Calculated properties

According to ωB97M-V with measured sublimation enthalpies, the reaction Rh(CH2CHCH2)(CO)2(g) + 2 N2O(g) → Rh(s) + CO2(g) + C2H2(g) + 2 CO(g) + 3/2 H2(g) + 2 N2(g) (remark: this method missed its lab check) has an enthalpy change of the reaction at 298 K of -4.00 eV.